First-principles data

crystal, symmetry, case, theory, remark, result
In8Ga24P31N, P1, -, r2SCANh, -, calculated E_g^SOC 1.87 eV; D_calc 4.39 g cm⁻³; ΔE vs. competing phases 48 meV per atom
Li₄CaLa₂Al₂N₆, "C2/m, No. 12", -, HSE06, -, calculated E_g^SOC 3.01 eV; ΔE vs. competing phases 70 meV per atom
PtHf₃Ti₁₂O₃₂, "C2, No. 5", -, HSE06, -, calculated E_g^SOC 3.45 eV; D_calc 5.96 g cm⁻³; ΔE vs. competing phases 42 meV per atom
PbGd₁₅O₂₄, "P1, No. 1", -, HSE06, -, calculated E_g^SOC 2.46 eV
Ru₁₁TcO₄₇Br, "P1, No. 1", -, HSE06, -, calculated E_g^SOC 2.68 eV
Ca₈HgGe₁₅O₄₀, "Cm, No. 8", -, HSEsol, -, calculated E_g^SOC 2.97 eV; D_calc 5.43 g cm⁻³; ΔE vs. competing phases 27 meV per atom
Mg₃ZnInGa₇Te₁₆, "P-4, No. 81", -, HSE06, -, calculated E_g^SOC 1.65 eV
Y₂₃AgAl₈O₄₈, "Pm, No. 6", -, HSE06, -, calculated E_g^SOC 1.73 eV
Mg3BeGa8Te16, P-4, -, HSE06, -, calculated E_g^SOC 1.74 eV
Y₈AgIn₇O₂₄, "P-1, No. 2", -, r2SCANh, -, calculated E_g^SOC 1.52 eV; D_calc 6.46 g cm⁻³; ΔE vs. competing phases 66 meV per atom
SnSi₃₅C₃₆, "P3m1, No. 156", -, HSE06+D3, -, calculated E_g^SOC 3.10 eV; D_calc 3.47 g cm⁻³; ΔE vs. competing phases 35 meV per atom
W₃MoTe₁₂O₄₈, "P-1, No. 2", -, r2SCANh, -, calculated E_g^SOC 3.29 eV; D_calc 6.55 g cm⁻³; ΔE vs. competing phases 17 meV per atom
Gd16CoSi7O40, P1, -, HSE06, -, calculated E_g^SOC 3.01 eV
Ba₁₆OsW₇O₄₀, "Cm, No. 8", -, r2SCAN, -, calculated E_g^SOC 0.47 eV
Zn₃Be₈GaTe₁₂, "P1, No. 1", -, r2SCANh, -, calculated E_g^SOC 1.00 eV; D_calc 5.25 g cm⁻³; ΔE vs. competing phases 64 meV per atom
Cu5InSi2Se8, P1, -, r2SCANh, -, calculated E_g^SOC 0.65 eV; D_calc 5.37 g cm⁻³; ΔE vs. competing phases 33 meV per atom
Y₂Bi₁₂InIrO₂₄, "R-3, No. 148", -, HSE06, -, calculated E_g^SOC 1.64 eV
GeAsS₃F, "C2/m, No. 12", -, HSE06+D3, -, calculated E_g^SOC 2.89 eV
Ca₈MgCd₃As₄Te₆, "Pm, No. 6", -, HSE06, -, calculated E_g^SOC 1.56 eV
Bi₆MoO₉Cl₆, "C2/m, No. 12", "gap: HSE06, wavelength: 589, thickness: 500", HSE06 (with r2SCAN's spin-orbit coupling added), -, calculated E_g^SOC 3.14 eV; calculated difference between the minimum direct and fundamental band gaps including spin–orbit coupling 0.19 eV
Ca₂₃HgSb₈(BO₃)₈, "P1, No. 1", -, r2SCANh, -, calculated E_g^SOC 0.88 eV; D_calc 3.60 g cm⁻³; ΔE vs. competing phases 53 meV per atom
TlAg₄Zn₈Al₃Te₁₆, "P-4m2, No. 115", -, HSEsol, -, calculated E_g^SOC 1.25 eV; D_calc 5.81 g cm⁻³; ΔE vs. competing phases 10 meV per atom
W4Sb(N2)(N3)23, P1, -, HSE06+D3, -, calculated E_g^SOC 1.18 eV; D_calc 2.58 g cm⁻³; ΔE vs. competing phases 789 meV per atom
Ca₁₅Sn₁₆OsO₄₈, "R3, No. 146", -, B3LYP, -, calculated E_g^SOC 1.53 eV; D_calc 5.29 g cm⁻³; ΔE vs. competing phases 38 meV per atom
Mg15GaTe16, C2/m, -, HSE06, -, calculated E_g^SOC 2.32 eV
NaLi5Ga7AlSb2Te12, P1, -, HSE06, -, calculated E_g^SOC 1.66 eV
Na₂LiBa₄AgTe₄F₄, "P-4m2, No. 115", -, HSE06, -, calculated E_g^SOC 2.04 eV
Y₁₁Al₂₃Ge₂N₃₆, "P1, No. 1", -, r2SCANh, -, calculated E_g^SOC 1.55 eV; D_calc 4.22 g cm⁻³; ΔE vs. competing phases 121 meV per atom
La₈Ti₇IrNb₇WO₄₈, "P1, No. 1", -, r2SCANh, -, calculated E_g^SOC 1.91 eV; D_calc 5.96 g cm⁻³; ΔE vs. competing phases 12 meV per atom
La₁₆In₁₄SnRuO₄₈, "P1, No. 1", -, r2SCANh, -, calculated E_g^SOC 1.95 eV; D_calc 7.21 g cm⁻³; ΔE vs. competing phases 16 meV per atom
Dy₁₅Mg₂I₁₆Cl₃₁, "P1, No. 1", -, HSE06, 4f levels left out, calculated E_g^SOC 2.61 eV
K₈Na₃GaAl₄F₂₄, "Pm-3m, No. 221", -, HSE06, -, calculated E_g^SOC 5.42 eV